DFT results

When WV₂N (C2/m) is calculated with GGA-PBEsol (remark: without LO-TO splitting), the highest optical phonon frequency at Γ is 735 cm^-1.

When antiperovskite Sr₃PbO (Pm3̄m) (-2% (110) biaxial strain) is calculated with r²SCAN, the softest optical mode frequency at q = 0 (negative if unstable) is 64.69 cm^-1.

We ran r²SCAN on Pb2Ge3C (Imm2) (on the lattice of Sn2Ge3C) and found that its softest optical mode frequency at q = 0 (negative if unstable) is 11.91 cm^-1.

When RbCuSe (P6̄m2) is calculated with MN15-L, the average electron effective mass is 0.13 m0.

We ran GGA-PBEsol on Hf₂GaSb₃ (P4̄m2) (under an applied pressure of 3 GPa) (remark: without LO-TO splitting) and found that its highest optical phonon frequency at Γ is 213 cm^-1.

When Ag₂Au (I4/mmm) (+2% (001) biaxial strain) is calculated with HSE06, the softest optical mode frequency at q = 0 (negative if unstable) is 80.05 cm^-1.

We ran HSE06 on Ag₂Sb (Fm3̄m) and found that its formation energy from the elements is 0.07 eV per atom.

We ran GGA-PBEsol on GeHgS₂ (P3̄m1) and found that its V/N is 21.7 Å3/atom.

When HgGa₄Sb₄Te (R3m) (+2% strain along [112̄0], no Poisson relaxation) is calculated with HSE06, the theoretical lowest direct bandgap is 0.328 eV, the ΔE vs. the undeformed cell is 3.553 meV atom⁻¹ and the stress along the uniaxial loading direction (positive for tension) is 1.860 GPa.

We ran GGA-PBEsol on YRh (Pm-3m) (on the lattice of ScRh) and found that its mean nearest-neighbour (NN) spacing is 2.761 Å and its average Y-site bond length (8 nearest neighbors) is 2.761 Å.

We ran GGA-PBEsol on AlCu₃ (Pmmm) and found that its bulk modulus B0 is 148 GPa.

When CaCu2Te2 (P-3m1) is calculated with LDA, the formation energy from the elements is -0.63 eV per atom.